{"compound": "P42/nmc-phase HfO2 whose cation sites are 3.12% Al and whose anion sites are 1.56% F", "system": "stress-free, one quasi-random Hf31AlO63F cell", "method": "r²SCAN+rVV10", "remark": "the tetragonal cell is distorted, and is tetragonal only on average", "effective coordination number of F": 1.1, "mean bond length of F [Å]": 1.889}
{"compound": "P42/nmc-phase ZrO2 whose cation sites are 3.12% Al and whose anion sites are 1.56% F", "system": "stress-free, one quasi-random Zr31AlO63F cell", "method": "r²SCAN+rVV10", "effective coordination number of F": 1.1, "mean bond length of F [Å]": 1.919}
{"compound": "antipolar Pbca polymorph of ZrO2 containing 6.25% aluminum in its cation sublattice and 3.12% fluorine in its anion sublattice", "system": "stress-free, one quasi-random Zr30Al2O62F2 cell", "method": "r²SCAN+rVV10", "effective coordination number of F": 1.6, "mean bond length of F [Å]": 1.979}
{"compound": "monoclinic HfO2 of space group P21/c doped with Sc at a 12.5% cation-site fraction and F at a 6.25% anion-site fraction", "system": "stress-free, one quasi-random Hf28Sc4O60F4 cell", "method": "r²SCAN+rVV10", "effective coordination number of F": 2.9, "mean bond length of F [Å]": 2.180}
{"compound": "polar orthorhombic (Pca21) ZrO2 with N on 3.12% of the anion sites and F on 3.12% of the anion sites", "system": "stress-free, Zr32O60N2F2 cell", "method": "r²SCAN+rVV10", "effective coordination number of F": 3.0, "mean bond length of F [Å]": 2.259}
{"compound": "polar orthorhombic (Pca21) HfO2 with Gd on 3.12% of the cation sites and F on 1.56% of the anion sites", "system": "stress-free, one quasi-random Hf31GdO63F cell", "method": "r²SCAN+rVV10", "effective coordination number of F": 3.0, "mean bond length of F [Å]": 2.197}
{"compound": "P42/nmc-phase HfO2 whose cation sites are 3.12% Sc and whose anion sites are 1.56% F", "system": "stress-free, one quasi-random Hf31ScO63F cell", "method": "r²SCAN+rVV10", "effective coordination number of F": 2.7, "mean bond length of F [Å]": 2.189}
{"compound": "tetragonal (P42/nmc) ZrO2 with Ga on 3.12% of the cation sites and F on 1.56% of the anion sites", "system": "stress-free, one quasi-random Zr31GaO63F cell", "method": "r²SCAN+rVV10", "effective coordination number of F": 3.2, "mean bond length of F [Å]": 2.273}